Calculated properties

crystal, space group, case, theory, remark, result
non-crystalline In-Zn oxide of metal composition In:Zn = 1:2, -, "Zn atom (neighbours O at 1.88, 1.98 and 2.01 Å; H at 1.68 Å; nearest metal Zn at 2.88 Å; 1.68 Å from the defect) at an O vacancy holding two H (charge 0; as two H on metals; the missing O was bonded to 4 In; nearest metals In at 2.3 Å, In at 2.6 Å, In at 2.6 Å, In at 2.8 Å and Zn at 3.0 Å)", HSE06 ΔSCF on r2SCAN geometries, not checked against measurements; a learned potential made the glass, ΔBE(Zn 2p) relative to the Zn mean in the defect-free film -0.01 eV
a-In–Ga–Zn–O with cation ratio In:Ga:Zn = 2:1:2, -, "Zn atom (with a share of the trapped electrons; neighbours O at 1.94, 2.01 and 2.03 Å; nearest metal In at 2.53 Å; 4.33 Å from the defect) at interstitial H (charge -1; as a hydroxyl; nearest metals Zn at 2.6 Å, In at 2.7 Å, In at 2.7 Å, Zn at 2.9 Å and In at 2.9 Å)", r2SCAN ΔSCF, "not checked against measurements; a learned potential made the glass; it may ionize in a larger cell; metals trap two of the electrons, and in HSE06 such forms are almost never as stable as charge +1; without the cell's charged background, about 0.2 eV higher per unit of positive charge", ΔBE(Zn 2p) relative to the Zn mean in the defect-free film -0.57 eV
amorphous SiO2 on amorphous InGaZnO4 (model 2), -, Zn atom (bonded to 4 O at 1.97 to 2.06 Å; 2.5 Å from the defect's centre; 2.1 Å into the amorphous InGaZnO4 from the interface) at interstitial H (charge +1; 0.1 Å into the amorphous InGaZnO4 from the interface) in a stack, r2SCAN ΔSCF on HSE06 geometries, atoms' shifts narrowly missed their lab check; one small model of the interface, Zn 2p core-level shift relative to the same atom in the defect-free structure 0.90 eV
non-crystalline In-Zn oxide of metal composition In:Zn = 1:3, -, "Zn atom (with a share of the trapped electrons; neighbours O at 1.92, 1.99 and 2.13 Å; nearest metal Zn at 2.39 Å; 1.83 Å from the defect) at an O vacancy holding one H (charge -1; as H on metal; the missing O was bonded to 1 In and 3 Zn; nearest metals Zn at 1.5 Å, Zn at 1.7 Å, Zn at 1.8 Å, Zn at 2.6 Å and Zn at 2.9 Å)", r2SCAN ΔSCF, "not checked against measurements; a learned potential made the glass; metals trap two of the electrons, and in HSE06 such forms are almost never as stable as charge +1; without the cell's charged background, about 0.2 eV higher per unit of positive charge", ΔBE(Zn 2p) relative to the Zn mean in the defect-free film 0.30 eV
wurtzite ZnO, "P63mc, no. 186", "hydrogen–magnesium defect pair (H_i–Mg_Zn), charge +1, atom: Zn with 4 O at 1.90 to 2.26 Å and 3 Zn at 2.73 to 2.74 Å, 2.1 Å from the defect", PBEsol ΔSCF on r2SCAN geometries, "such values missed their lab check, which had only other elements", Zn 2p core-level binding energy shift from the defect-free crystal 1.03 eV
low-density amorphous InGaZnO4 (5.53 g/cm³), -, metal with a share of the trapped electrons at an O vacancy (charge 0), r2SCAN ΔSCF, not checked against measurements; a learned potential made the glass; some sites may ionize in a larger cell, "Zn 2p XPS binding-energy shift from the element's average in the defect-free film (mean over 11 Zn-occupied sites) 0.13 eV; lower end of the range of Zn 2p binding-energy shifts ΔEb at 11 Zn sites (zero at the Zn mean of the film without defects) -0.34 eV; Zn 2p core-level binding energy shift relative to the Zn average in the defect-free film (maximum over 11 sites where the atom is Zn) 0.57 eV; 1σ width of the Zn 2p core-level shift (CLS) distribution for the 11 sites where that species is Zn 0.29 eV; average Zn 2p chemical shift for zinc bonded to 2 O (5 sites, relative to the mean zinc binding energy in the defect-free film) 0.36 eV; average Zn 2p chemical shift for zinc bonded to 3 O (6 sites, relative to the mean zinc binding energy in the defect-free film) -0.07 eV"
non-crystalline In-Zn oxide of metal composition In:Zn = 1:1, -, "Zn atom (with a share of the trapped electrons; neighbours O at 1.95 and 1.96 Å; nearest metal Zn at 2.59 Å; 1.35 Å from the defect) at an O vacancy (charge 0; the missing O was bonded to 1 In and 3 Zn; nearest metals Zn at 1.4 Å, Zn at 1.8 Å, Zn at 1.9 Å, In at 2.3 Å and Zn at 3.0 Å)", r2SCAN ΔSCF, not checked against measurements; a learned potential made the glass, ΔBE(Zn 2p) relative to the Zn mean in the defect-free film 0.35 eV
a-In–Ga–Zn–O with cation ratio In:Ga:Zn = 1:1:2, -, "Zn atom (neighbours O at 1.89, 1.92 and 1.94 Å; H at 1.75 Å; nearest metal Ga at 2.92 Å; 1.75 Å from the defect) at an O vacancy holding one H (charge +1; as H on metal; the missing O was bonded to 2 In and 2 Zn; nearest metals Zn at 1.9 Å, In at 2.1 Å, In at 2.5 Å, Zn at 3.0 Å and Ga at 3.4 Å)", r2SCAN ΔSCF, "not checked against measurements; a learned potential made the glass; without the cell's charged background, about 0.2 eV higher per unit of positive charge", ΔBE(Zn 2p) relative to the Zn mean in the defect-free film -0.30 eV
non-crystalline Ga-Zn oxide of metal composition Ga:Zn = 1:1, -, "Zn atom (neighbours O at 1.92, 1.95 and 1.96 Å; H at 1.63 Å; nearest metal Zn at 2.99 Å; 1.63 Å from the defect) at an O vacancy holding two H (charge +2; as one H on metal and a hydroxyl; the missing O was bonded to 2 Ga and 1 Zn; nearest metals Ga at 1.7 Å, Ga at 2.1 Å, Zn at 2.2 Å, Zn at 3.3 Å and Zn at 3.5 Å)", HSE06 ΔSCF on r2SCAN geometries, "not checked against measurements; a learned potential made the glass; without the cell's charged background, about 0.2 eV higher per unit of positive charge", ΔBE(Zn 2p) relative to the Zn mean in the defect-free film 0.60 eV
a-Al2O3 on a-InGaZnO4, -, Zn atom (bonded to 4 O at 1.94 to 2.06 Å; 2.3 Å from the defect's centre; 7.0 Å into the amorphous InGaZnO4 from the interface) at an O vacancy (charge 0; 6.4 Å into the amorphous InGaZnO4 from the interface) in a stack, HSE06 ΔSCF, atoms' shifts narrowly missed their lab check; one small model of the interface, Zn 2p core-level shift relative to the same atom in the defect-free structure 0.46 eV
amorphous In-Zn oxide (In:Zn = 1:5), -, "Zn atom (neighbours O at 1.94, 1.98, 2.05, 2.16 and 2.41 Å; nearest metal Zn at 2.81 Å), defect-free, quenched sample 2", r2SCAN ΔSCF, not checked against measurements; a learned potential made the glass, ΔBE(Zn 2p) relative to the Zn mean in the defect-free film 0.15 eV
a-In–Ga–Zn–O with cation ratio In:Ga:Zn = 1:1:4, -, "Zn atom (neighbours O at 1.87, 2.03 and 2.24 Å; H at 1.60 Å; nearest metal Ga at 2.69 Å; 1.6 Å from the defect) at interstitial H (charge -1; as H on metal; nearest metals Zn at 1.6 Å, Zn at 1.7 Å, Zn at 2.9 Å, Ga at 3.2 Å and In at 3.5 Å)", HSE06 ΔSCF on r2SCAN geometries, "not checked against measurements; a learned potential made the glass; usually not the lowest form at this charge; includes a lasting rearrangement of the glass; without the cell's charged background, about 0.2 eV higher per unit of positive charge", ΔBE(Zn 2p) relative to the Zn mean in the defect-free film 0.36 eV
a-In–Ga–Zn–O with cation ratio In:Ga:Zn = 1:2:1, -, "Zn atom (with a share of the trapped electrons; neighbours O at 1.96, 2.02 and 2.09 Å; nearest metal Zn at 2.55 Å; 1.59 Å from the defect) at an O vacancy (charge 0; the missing O was bonded to 1 Ga and 3 Zn; nearest metals Zn at 1.5 Å, Zn at 1.6 Å, Zn at 1.6 Å, Ga at 2.7 Å and In at 3.5 Å)", HSE06 ΔSCF on r2SCAN geometries, not checked against measurements; a learned potential made the glass, ΔBE(Zn 2p) relative to the Zn mean in the defect-free film -0.26 eV
amorphous In-Ga-Zn oxide (In:Ga:Zn = 2:1:1), -, "Zn atom (with a share of the trapped electrons; neighbours O at 1.94 and 2.07 Å; H at 1.77 Å; nearest metal In at 2.56 Å; 1.47 Å from the defect) at an O vacancy holding one H (charge -1; as H on metal; the missing O was bonded to 2 In and 2 Zn; nearest metals Zn at 1.5 Å, Zn at 2.1 Å, In at 2.5 Å, In at 2.5 Å and In at 2.9 Å)", LAK ΔSCF on r2SCAN geometries, "not checked against measurements; a learned potential made the glass; it may ionize in a larger cell; metals trap two of the electrons, and in HSE06 such forms are almost never as stable as charge +1; includes a lasting rearrangement of the glass; without the cell's charged background, about 0.2 eV higher per unit of positive charge", ΔBE(Zn 2p) relative to the Zn mean in the defect-free film 0.21 eV
amorphous Al2O3 on amorphous InGaZn4O7, -, Zn atom (bonded to 4 O at 1.88 to 2.13 Å; 0.3 Å into the amorphous InGaZn4O7 from the interface) in a stack, r2SCAN ΔSCF on HSE06 geometries, atoms' shifts narrowly missed their lab check; one small model of the interface, Zn 2p binding energy shift relative to the average inside the amorphous InGaZn4O7 0.14 eV
a-In–Ga–Zn–O with cation ratio In:Ga:Zn = 3:1:2, -, "Zn atom (neighbours O at 1.91, 1.94, 1.98 and 2.08 Å; nearest metal Ga at 2.88 Å), no defects, quench #6", LAK ΔSCF on r2SCAN geometries, not checked against measurements; a learned potential made the glass, ΔBE(Zn 2p) relative to the Zn mean in the defect-free film -0.29 eV
a-In–Ga–Zn–O with cation ratio In:Ga:Zn = 5:1:6, -, metal atom (of those within 4 Å) whose 1s level changes most at an O vacancy (charge +2), LAK ΔSCF on r2SCAN geometries, "not checked against measurements; a learned potential made the glass; without the cell's charged background, about 0.2 eV higher per unit of positive charge; some sites include a lasting rearrangement of the glass", Zn 2p XPS binding-energy shift from the element's average in the defect-free film (mean over 8 Zn-occupied sites) 0.41 eV; lower end of the range of Zn 2p binding-energy shifts ΔEb at 8 Zn sites (zero at the Zn mean of the film without defects) -0.33 eV; Zn 2p core-level binding energy shift relative to the Zn average in the defect-free film (maximum over 8 sites where the atom is Zn) 0.91 eV
amorphous In-Ga-Zn oxide (In:Ga:Zn = 2:2:1), -, "Zn atom (with a share of the trapped electrons; neighbours O at 1.98, 1.98 and 2.01 Å; nearest metal In at 2.62 Å; 5.42 Å from the defect) at interstitial H (charge -1; as a hydroxyl; nearest metals In at 2.6 Å, In at 2.8 Å, In at 2.9 Å, Ga at 3.0 Å and In at 3.1 Å)", HSE06 ΔSCF on r2SCAN geometries, "not checked against measurements; a learned potential made the glass; the structure isn't a minimum in HSE06; metals trap two of the electrons, and in HSE06 such forms are almost never as stable as charge +1; includes a lasting rearrangement of the glass; without the cell's charged background, about 0.2 eV higher per unit of positive charge", ΔBE(Zn 2p) relative to the Zn mean in the defect-free film -0.14 eV
amorphous Ga-Zn oxide (Ga:Zn = 2:1), -, "Zn atom (neighbours O at 2.03, 2.06, 2.08, 2.11 and 2.26 Å; nearest metal Zn at 2.98 Å), defect-free, quenched sample 2", r2SCAN ΔSCF, not checked against measurements; a learned potential made the glass, ΔBE(Zn 2p) relative to the Zn mean in the defect-free film -0.13 eV
a-HfO2 on a-InGaZnO4, -, Zn atom (bonded to 5 O at 1.96 to 2.17 Å; 4.5 Å into the amorphous InGaZnO4 from the interface) in a stack, HSE06 ΔSCF, atoms' shifts narrowly missed their lab check; one small model of the interface, Zn 2p binding energy shift relative to the average inside the amorphous InGaZnO4 -0.48 eV
non-crystalline Ga-Zn oxide of metal composition Ga:Zn = 1:5, -, "Zn atom (with a share of the trapped electrons; neighbours O at 1.89, 2.00 and 2.20 Å; nearest metal Ga at 2.35 Å; 4.73 Å from the defect) at interstitial H (charge -1; as a hydroxyl; nearest metals Zn at 2.4 Å, Zn at 2.4 Å, Zn at 2.4 Å, Ga at 2.9 Å and Zn at 2.9 Å)", HSE06 ΔSCF on r2SCAN geometries, "not checked against measurements; a learned potential made the glass; metals trap two of the electrons, and in HSE06 such forms are almost never as stable as charge +1; without the cell's charged background, about 0.2 eV higher per unit of positive charge", ΔBE(Zn 2p) relative to the Zn mean in the defect-free film -0.54 eV
a-In–Ga–Zn–O with cation ratio In:Ga:Zn = 1:3:6, -, "Zn atom (neighbours O at 1.94, 2.05, 2.09, 2.16 and 2.20 Å; nearest metal Zn at 2.75 Å), no defects, quench #2", r2SCAN ΔSCF, not checked against measurements; a learned potential made the glass, ΔBE(Zn 2p) relative to the Zn mean in the defect-free film 0.00 eV
a-In–Ga–Zn–O with cation ratio In:Ga:Zn = 1:3:2, -, "Zn atom (neighbours O at 1.87, 1.96, 2.05 and 2.08 Å; nearest metal Ga at 2.79 Å; 2.65 Å from the defect) at interstitial H (charge +1; as a hydroxyl; nearest metals Ga at 2.5 Å, Zn at 2.6 Å, Zn at 2.6 Å, Zn at 2.7 Å and Zn at 2.7 Å)", LAK ΔSCF on r2SCAN geometries, "not checked against measurements; a learned potential made the glass; without the cell's charged background, about 0.2 eV higher per unit of positive charge", ΔBE(Zn 2p) relative to the Zn mean in the defect-free film 0.30 eV
tetragonal rutile SnO2, -, "vacancy–zinc defect pair (VO–ZnSn), charge 0, atom: Zn with 5 O at 1.96 to 2.10 Å, part of the defect", r2SCAN ΔSCF, "such values missed their lab check, which had only other elements", Zn 2p core-level shift with respect to Zn_Sn in the -2 charge state 1.18 eV; Zn 2p initial-state CLS vs. Zn_Sn (q = -2) 1.39 eV; final-state contribution to the Zn 2p core-level shift relative to Zn on the Sn site in charge state -2 -0.21 eV
non-crystalline Ga-Zn oxide of metal composition Ga:Zn = 5:1, -, "Zn atom (neighbours O at 2.01, 2.01 and 2.15 Å; H at 1.68 Å; nearest metal Ga at 3.06 Å; 1.68 Å from the defect) at interstitial H (charge -1; as H on metal; nearest metals Zn at 1.7 Å, Ga at 1.7 Å, Zn at 3.1 Å, Ga at 3.2 Å and Zn at 3.2 Å)", HSE06 ΔSCF on r2SCAN geometries, "not checked against measurements; a learned potential made the glass; usually not the lowest form at this charge; includes a lasting rearrangement of the glass; without the cell's charged background, about 0.2 eV higher per unit of positive charge", ΔBE(Zn 2p) relative to the Zn mean in the defect-free film 0.62 eV
a-In–Ga–Zn–O with cation ratio In:Ga:Zn = 2:1:3, -, "Zn atom (neighbours O at 1.92, 2.09 and 2.13 Å; H at 1.54 Å; nearest metal Zn at 3.04 Å; 1.54 Å from the defect) at an O vacancy holding one H (charge -1; as H on metal; the missing O was bonded to 1 In, 2 Ga and 1 Zn; nearest metals Ga at 1.3 Å, In at 1.7 Å, Zn at 2.7 Å, Ga at 3.1 Å and Zn at 3.3 Å)", LAK ΔSCF on r2SCAN geometries, "not checked against measurements; a learned potential made the glass; metals trap two of the electrons, and in HSE06 such forms are almost never as stable as charge +1; without the cell's charged background, about 0.2 eV higher per unit of positive charge", ΔBE(Zn 2p) relative to the Zn mean in the defect-free film -0.10 eV